compound & case & method & average boron–ruthenium distance for the bonds that attach the adsorbate to the surface [angstrom] & average oxygen–ruthenium distance for the bonds that attach the adsorbate to the surface [angstrom] & average carbon–ruthenium distance for the bonds that attach the adsorbate to the surface [angstrom] & mean qB of the largest adsorbed fragment of each molecule [e] & Δμ per cell vs. the uninhibited surface (positive for positive end outward) [e Å] \\
\hline
bare Ru(0001) & inhibitor layer of pinacolborane (bound by HBpin → BC6H12O2* + ½ H2), 1.57 nm² cell, 0.6 molecules per nm² & r2SCAN+rVV10 & 2.17 & 2.22 & 2.15 & -0.56 & 0.83 \\